We ran r²SCAN on interstitial Be in a-SiCN:H with 39 at.% H (charge +1, mean over cells' lowest sites) (remark: the glass is a bond-switching model; charge or spin leaves the guest in some cells) and found that its Bader partial charge of beryllium is 1.72 e and its total spin magnetic moment is 1 Bohr magnetons.